MnFe3Ni2 [P4mm, No. 99] by BEEF-vdW → density of states within about 0.2 eV of the Fermi energy 1.036 states/eV per atom, spin polarisation near the Fermi level -62.55 %, max. atomic spin moment m_s 3.149 Bohr magnetons
Ta2Mo2C3(001) slab [C2/m, No. 12], film thickness 10.4 Å by r2SCAN+SOC → density of states within about 0.2 eV of the Fermi energy 0.354 states/eV per atom
Ti2TaGe(110) slab [P4/mmm, No. 123], film thickness 11.7 Å by HSE12+SOC → density of states within about 0.2 eV of the Fermi energy 0.445 states/eV per atom
Ti2NbRh3 [P4/mmm, No. 123] by r2SCAN+SOC → density of states within about 0.2 eV of the Fermi energy 0.902 states/eV per atom
AuCu2 [I4/mmm, No. 139] by r2SCAN+SOC → density of states within about 0.2 eV of the Fermi energy 0.301 states/eV per atom, avg. Fermi velocity v_F 10.07 10⁵ m/s
LaRuIn [P-62m, No. 189] by HSE → density of states within about 0.2 eV of the Fermi energy 0.575 states/eV per atom
Pd2AuBi4 [R-3m] by mBEEF → density of states within about 0.2 eV of the Fermi energy 0.407 states/eV per atom
Fe7Si(100) slab [I4/mmm, No. 139], film thickness 3.9 Å by GGA-PBEsol → density of states within about 0.2 eV of the Fermi energy 1.096 states/eV per atom, spin polarisation near the Fermi level -42.70 %, max. atomic spin moment m_s 2.557 Bohr magnetons
NiAuIn4 [P4/mmm] by BEEF-vdW → density of states within about 0.2 eV of the Fermi energy 0.368 states/eV per atom
LaZn2As2, thin film exposing the (10-11) face, with a thickness of about 10 Å, orientation given in the ordered crystal's own axes by WC → density of states within about 0.2 eV of the Fermi energy 0.398 states/eV per atom
Sc4SiSe3(100) slab [I4/mmm, No. 139], film thickness 8.1 Å by HSE (remark: doubtful) → density of states within about 0.2 eV of the Fermi energy 0.306 states/eV per atom
Y3Pt2Ni(110) slab [P4/mmm, No. 123], film thickness 12.1 Å by SG4 → density of states within about 0.2 eV of the Fermi energy 0.646 states/eV per atom
NbCo3, (0001) film, about 14 Å thick, with Rh for the outermost Co by r²SCAN → density of states within about 0.2 eV of the Fermi energy 1.057 states/eV per atom
MgScZr(100) slab [I4mm, No. 107], film thickness 8.0 Å by DFT-LDA → density of states within about 0.2 eV of the Fermi energy 1.180 states/eV per atom
Ca3Mg2Ag(110) slab [P4/mmm, No. 123], film thickness 10.5 Å by r²SCAN → density of states within about 0.2 eV of the Fermi energy 0.834 states/eV per atom
Fe3Al2B2 [Cmmm, No. 65] by GGA-PBEsol → density of states within about 0.2 eV of the Fermi energy 0.613 states/eV per atom, spin polarisation near the Fermi level 12.40 %, isotropic shear modulus μ (Hill approximation) 128.9 GPa, modulus of elasticity (Hill average) 319.4 GPa, max. atomic spin moment m_s 1.009 Bohr magnetons, Poisson's ratio from the Hill-averaged bulk and shear moduli 0.239